Simulation summary

With r2SCAN + SOC, we obtain for AgCuHgSnS4 (I-4) (remark: The undoped crystal's own electrons and holes change the coefficient by 10 μV/K or more up to 10¹⁹ per cm³ at 300 K, up to 10²⁰ at 600 K and up to 10²⁰ at 900 K, and the second set's often at heavier doping and lower temperature too. Those values, of which some even have their sign reversed, hang on the gap, and on giving electrons and holes the same relaxation time. r2SCAN usually makes a gap too narrow. HSE06 gives these bands a gap of 0.72 eV) a undoped conductivity over relaxation time (300 K) of 0.46 ×10¹⁸ per Ω m s, a undoped conductivity over relaxation time (600 K) of 1.5 ×10¹⁸ per Ω m s and a undoped conductivity over relaxation time (900 K) of 3.2 ×10¹⁸ per Ω m s.
Calculations on BaLaCuSeS2 (Cmcm) with r2SCAN + SOC yield a undoped conductivity over relaxation time (900 K) of 0.00051 ×10¹⁸ per Ω m s.
With r2SCAN + SOC, we obtain for ordered SiTe0.5Se1.5 (Cm) a undoped conductivity over relaxation time (best conducting, 900 K) of 0.00082 ×10¹⁸ per Ω m s, a undoped conductivity over relaxation time (second, 900 K) of 0.00061 ×10¹⁸ per Ω m s and a undoped conductivity over relaxation time (third, 900 K) of 0.00049 ×10¹⁸ per Ω m s.
With r2SCAN + SOC, we obtain for BaAg2GeSe2S2 (C2) (remark: The undoped crystal's own electrons and holes change the coefficient by 10 μV/K or more up to 10¹⁸ per cm³ at 900 K, and the second set's often at heavier doping and lower temperature too. Those values hang on the gap, and on giving electrons and holes the same relaxation time. r2SCAN usually makes a gap too narrow. HSE06 gives these bands a gap of 1.29 eV) a undoped conductivity over relaxation time (600 K) of 0.0020 ×10¹⁸ per Ω m s and a undoped conductivity over relaxation time (900 K) of 0.044 ×10¹⁸ per Ω m s.
Calculations on Ga5P3Se3 (Pmm2) with HSE06 + SOC yield a undoped conductivity over relaxation time (a, 900 K) of 0.00063 ×10¹⁸ per Ω m s, a undoped conductivity over relaxation time (b, 900 K) of 0.00018 ×10¹⁸ per Ω m s and a undoped conductivity over relaxation time (c, 900 K) of 0.00026 ×10¹⁸ per Ω m s.
With r2SCAN + SOC, we obtain for LiAg3O2 (Ibam) (remark: The undoped crystal's own electrons and holes change the coefficient by 10 μV/K or more up to 10¹⁸ per cm³ at 900 K, and the second set's often at heavier doping and lower temperature too. Those values hang on the gap, and on giving electrons and holes the same relaxation time. r2SCAN usually makes a gap too narrow. HSE06 gives these bands a gap of 1.83 eV) a undoped conductivity over relaxation time (a, 600 K) of 0.00026 ×10¹⁸ per Ω m s, a undoped conductivity over relaxation time (a, 900 K) of 0.012 ×10¹⁸ per Ω m s, a undoped conductivity over relaxation time (b, 600 K) of 0.00020 ×10¹⁸ per Ω m s, a undoped conductivity over relaxation time (b, 900 K) of 0.011 ×10¹⁸ per Ω m s, a undoped conductivity over relaxation time (c, 600 K) of 0.00037 ×10¹⁸ per Ω m s and a undoped conductivity over relaxation time (c, 900 K) of 0.018 ×10¹⁸ per Ω m s.
With r2SCAN + SOC, we obtain for Ag2SnSe3 (Imm2) (remark: The undoped crystal's own electrons and holes change the coefficient by 10 μV/K or more up to 10²⁰ per cm³ at 300 K, up to 10²⁰ at 600 K and up to 10²⁰ at 900 K, and the second set's often at heavier doping and lower temperature too. Those values, of which some even have their sign reversed, hang on the overlap, and on giving electrons and holes the same relaxation time. r2SCAN can close a real gap) a undoped conductivity over relaxation time (300 K) of 2.8 ×10¹⁸ per Ω m s, a undoped conductivity over relaxation time (600 K) of 5.6 ×10¹⁸ per Ω m s and a undoped conductivity over relaxation time (900 K) of 9.4 ×10¹⁸ per Ω m s.
Calculations on Zn2Sn2AsP3 (C2) with HSE06 + SOC yield a undoped conductivity over relaxation time (900 K) of 0.00092 ×10¹⁸ per Ω m s.
With HSE06 + SOC, we obtain for AgP3Se6 (C2) a undoped conductivity over relaxation time (900 K) of 0.0011 ×10¹⁸ per Ω m s.
Calculations on SrSn4Te5 (Immm) with r2SCAN + SOC (remark: The undoped crystal's own electrons and holes change the coefficient by 10 μV/K or more up to 10¹⁸ per cm³ at 600 K and up to 10¹⁹ at 900 K, and the second set's often at heavier doping and lower temperature too. Those values hang on the gap, and on giving electrons and holes the same relaxation time. r2SCAN usually makes a gap too narrow. HSE06 gives these bands a gap of 0.48 eV) yield a undoped conductivity over relaxation time (a, 300 K) of 0.0016 ×10¹⁸ per Ω m s, a undoped conductivity over relaxation time (a, 600 K) of 0.13 ×10¹⁸ per Ω m s, a undoped conductivity over relaxation time (a, 900 K) of 0.89 ×10¹⁸ per Ω m s, a undoped conductivity over relaxation time (b, 300 K) of 0.0025 ×10¹⁸ per Ω m s, a undoped conductivity over relaxation time (b, 600 K) of 0.23 ×10¹⁸ per Ω m s and a undoped conductivity over relaxation time (b, 900 K) of 1.7 ×10¹⁸ per Ω m s.
With r2SCAN + SOC, we obtain for ScInS2 (R3m) (remark: The undoped crystal's own electrons and holes change the coefficient by 10 μV/K or more up to 10¹⁸ per cm³ at 600 K and up to 10¹⁹ at 900 K, and the second set's often at heavier doping and lower temperature too. Those values hang on the gap, and on giving electrons and holes the same relaxation time. r2SCAN usually makes a gap too narrow. HSE06 gives these bands a gap of 0.88 eV) a undoped conductivity over relaxation time (a, 300 K) of 9.1e-05 ×10¹⁸ per Ω m s, a undoped conductivity over relaxation time (a, 600 K) of 0.035 ×10¹⁸ per Ω m s, a undoped conductivity over relaxation time (a, 900 K) of 0.34 ×10¹⁸ per Ω m s, a undoped conductivity over relaxation time (c, 300 K) of 0.00022 ×10¹⁸ per Ω m s, a undoped conductivity over relaxation time (c, 600 K) of 0.082 ×10¹⁸ per Ω m s and a undoped conductivity over relaxation time (c, 900 K) of 0.74 ×10¹⁸ per Ω m s.
Calculations on Ag2GeTeO6 (R3) with r2SCAN + SOC (remark: The undoped crystal's own electrons and holes change the coefficient by 10 μV/K or more up to 10¹⁸ per cm³ at 600 K and up to 10¹⁹ at 900 K, and the second set's often at heavier doping and lower temperature too. Those values, of which some even have their sign reversed, hang on the gap, and on giving electrons and holes the same relaxation time. r2SCAN usually makes a gap too narrow. HSE06 gives these bands a gap of 1.97 eV) yield a undoped conductivity over relaxation time (a, 600 K) of 0.0058 ×10¹⁸ per Ω m s, a undoped conductivity over relaxation time (a, 900 K) of 0.13 ×10¹⁸ per Ω m s, a undoped conductivity over relaxation time (c, 600 K) of 0.0061 ×10¹⁸ per Ω m s and a undoped conductivity over relaxation time (c, 900 K) of 0.14 ×10¹⁸ per Ω m s.
Calculations on Ag2CdSnSeS3 (Cm) with r2SCAN + SOC (remark: The undoped crystal's own electrons and holes change the coefficient by 10 μV/K or more up to 10¹⁸ per cm³ at 600 K and up to 10¹⁹ at 900 K, and the second set's often at heavier doping and lower temperature too. Those values, of which some even have their sign reversed, hang on the gap, and on giving electrons and holes the same relaxation time. r2SCAN usually makes a gap too narrow. HSE06 gives these bands a gap of 1.14 eV) yield a undoped conductivity over relaxation time (300 K) of 6.9e-05 ×10¹⁸ per Ω m s, a undoped conductivity over relaxation time (600 K) of 0.032 ×10¹⁸ per Ω m s and a undoped conductivity over relaxation time (900 K) of 0.32 ×10¹⁸ per Ω m s.
Calculations on Y2CuInS4 (Cmcm) with HSE06 + SOC yield a undoped conductivity over relaxation time (a, 900 K) of 0.0025 ×10¹⁸ per Ω m s, a undoped conductivity over relaxation time (b, 900 K) of 0.0012 ×10¹⁸ per Ω m s and a undoped conductivity over relaxation time (c, 900 K) of 0.00032 ×10¹⁸ per Ω m s.
With HSE06 + SOC, we obtain for ordered Ga0.5Al0.5O (R-3m) a undoped conductivity over relaxation time (300 K) of 1.5 ×10¹⁸ per Ω m s, a undoped conductivity over relaxation time (600 K) of 8.1 ×10¹⁸ per Ω m s and a undoped conductivity over relaxation time (900 K) of 17 ×10¹⁸ per Ω m s.
With HSE06 + SOC, we obtain for AgBiTe2 (R-3m) a undoped conductivity over relaxation time (300 K) of 0.28 ×10¹⁸ per Ω m s, a undoped conductivity over relaxation time (600 K) of 4.3 ×10¹⁸ per Ω m s and a undoped conductivity over relaxation time (900 K) of 14 ×10¹⁸ per Ω m s.